## TeSe3O9 (space group Cc, No. 9)
derived from diffusion Monte Carlo on cohesion (with LDA's fixed nodes) and from the RPA on formation and cohesion (on r2SCAN's orbitals) results
RPA underestimate of E_coh: 0.07 eV per atom

## SrOHCl (space group P6_3mc, No. 186)
derived from diffusion Monte Carlo on cohesion (with LDA's fixed nodes) and from the RPA on formation and cohesion (on r2SCAN's orbitals) results
RPA underestimate of E_coh: 0.19 eV per atom

## SrLiB3S6 (space group Cc, No. 9)
derived from diffusion Monte Carlo on cohesion (with LDA's fixed nodes) and from the RPA on formation and cohesion (on r2SCAN's orbitals) results
RPA underestimate of E_coh: 0.28 eV per atom

## Ca2AsI (space group R-3m, No. 166)
derived from diffusion Monte Carlo on cohesion (with LDA's fixed nodes) and from the RPA on formation and cohesion (on r2SCAN's orbitals) results
RPA underestimate of E_coh: 0.29 eV per atom

## C6H14N4 (space group P2_1/c, No. 14)
derived from diffusion Monte Carlo on cohesion (with LDA's fixed nodes) and from the RPA on formation and cohesion (on r2SCAN's orbitals) results
RPA underestimate of E_coh: 0.23 eV per atom

## NaB3H8 (space group Pmn2_1, No. 31)
derived from diffusion Monte Carlo on cohesion (with LDA's fixed nodes) and from the RPA on formation and cohesion (on r2SCAN's orbitals) results
RPA underestimate of E_coh: 0.17 eV per atom

## Ba2AsCl (space group R-3m, No. 166)
derived from diffusion Monte Carlo on cohesion (with LDA's fixed nodes) and from the RPA on formation and cohesion (on r2SCAN's orbitals) results
RPA underestimate of E_coh: 0.18 eV per atom

## NH4HCO2 (space group Pc, No. 7)
derived from diffusion Monte Carlo on cohesion (with LDA's fixed nodes) and from the RPA on formation and cohesion (on r2SCAN's orbitals) results
RPA underestimate of E_coh: 0.21 eV per atom

## SbAsSe3 (space group Pnma)
derived from diffusion Monte Carlo on cohesion (with LDA's fixed nodes) and from the RPA on formation and cohesion (on r2SCAN's orbitals) results
RPA underestimate of E_coh: 0.05 eV per atom

## Be2MgSe3 (space group Cmc2_1, No. 36)
derived from diffusion Monte Carlo on cohesion (with LDA's fixed nodes) and from the RPA on formation and cohesion (on r2SCAN's orbitals) results
RPA underestimate of E_coh: 0.18 eV per atom

## AlSi2P (space group I-42d, No. 122)
derived from diffusion Monte Carlo on cohesion (with LDA's fixed nodes) and from the RPA on formation and cohesion (on r2SCAN's orbitals) results
RPA underestimate of E_coh: 0.13 eV per atom

## Sr4Ba3O7 (space group Immm, No. 71)
derived from diffusion Monte Carlo on cohesion (with LDA's fixed nodes) and from the RPA on formation and cohesion (on r2SCAN's orbitals) results
RPA underestimate of E_coh: 0.22 eV per atom